First-principles data

compound, symmetry, system, functional, remark, workfunction [eV]
(010) Zr3Ru2Si4 surface, C2/m, 6.0 Å thick layer, HSE06 hybrid DFT, -, 4.2
(001) TaRhSi surface, Pnma, 10.9 Å thick layer, r²SCAN+D3(BJ), -, 4.2
InGa3N2Sb2, R3m, "(11-20) surface, 5.7 Å film", DFT (PBEsol), -, 4.5
FeCoAl2, Fm-3m, "(110) surface, 4.0 Å film", HISS, doubtful, 4.5
YNiAl4Ge2, R-3m, "(11-20) surface, 10.2 Å film", r2SCAN meta-GGA, -, 4.2
(001) Pd4Al surface, P213, 6.6 Å thick layer, DFT-LDA, -, 5.0
(110) V3Mo surface, Fm-3m, 6.4 Å thick layer, r²SCAN+SOC, -, 4.8
GeTiTe3, R-3, "2D form, 1 monolayer", rVV10, -, 4.7
(110) ScTiPd2 surface, P4/mmm, 4.5 Å thick layer, SOGGA, -, 3.7
Ti2CSb, P63/mmc, "(10-10) surface, 11.1 Å film", DFT (PBEsol), doubtful: the cell isn't fully relaxed, 3.4
TaSn2PtSe8, Pm, "2D form, thickness of 2 layers", HSE06+D3(BJ), -, 5.3
(110) CrIr5 surface, P4/mmm, 3.8 Å thick layer, optB88-vdW, -, 5.3